Crystal	Symmetry	Theory	Shear modulus [GPa]	Young's modulus [GPa]
BaCeAsP	No. 216	r2SCAN+rVV10	34	86